{"formula": "reaction Rh(C2H4)2(acac)* + H* → Rh(C2H4)2* + Hacac* on Rh(111) precovered with 10.2 H per nm²", "case": "1.57 nm² cell, Hacac: acetylacetone (enol), acac: acetylacetonate", "xc": "RPBE//rev-vdW-DF2", "remark": "only an estimate, as no saddle converged; the clean surface's cell may differ in width; the clean surface's value is doubtful", "transition-state energy relative to that on the clean surface, both referenced to the gas phase [eV]": 0.56}